Calculated properties

Crystal  Space group  Functional  Shear modulus [GPa]  Young's modulus [GPa]  Poisson ratio  Density [g/cm³]  Hydrostatic bulk modulus [GPa]  Universal anisotropy index  experimental value
Y3Sc2Al3  Immm  DFT-r2SCAN  40.1  99.4  0.24  3.81  63.7  2.4  -
FeRh8Pt2  C2/m  DFT-r2SCAN  135  345  0.28  13.8  266  0.37  -
Zn3Ga2Se6  R3  DFT-r2SCAN  26.3  66.2  0.26  5.10  46.0  0.21  -
skutterudite Sn3Ir2Se3  -  DFT-r2SCAN  60.8  153  0.26  8.85  104  0.16  density = 9.054 g/cm³ (rhombohedral, calculated from X-ray cell)
C30H34  P-1  r2SCAN+rVV10  4.2  11.0  0.31  1.21  9.2  4.1  -
LaYAg2Sb4  P4mm  r2SCAN+rVV10  35.8  92.0  0.29  7.63  69.8  0.39  -
BaPdTe  P-6m2  r2SCAN+rVV10  28.4  73.2  0.29  7.12  55.3  0.20  -
C6H6N4O3Pb  P-1  r2SCAN+rVV10  11.2  29.2  0.30  3.16  21.8  2.1  -
Ce2Rh15Si7  Pm-3m  DFT-r2SCAN  65.5  179  0.37  9.71  222  0.04  -
LaZrSbO6  P312  DFT-r2SCAN  55.4  146  0.32  5.69  130  0.70  -
BaInSn4  Immm  DFT-r2SCAN  21.6  54.1  0.25  6.48  35.6  0.31  -
MgInBi  Pnma  r2SCAN+rVV10  8.3  23.1  0.40  6.87  35.5  7.0  -
ordered Na1.5Li0.5ZrSe3  C2/m  DFT-r2SCAN  26.7  65.8  0.23  4.37  40.6  0.18  -
YFeRu  Imma  DFT-r2SCAN  44.9  121  0.35  7.87  130  0.46  -
ZnHf4N2S  P-6m2  DFT-r2SCAN  106  265  0.24  11.7  172  0.09  -
GaAlO3  Pna2_1  DFT-r2SCAN  98.3  255  0.30  5.04  209  0.14  -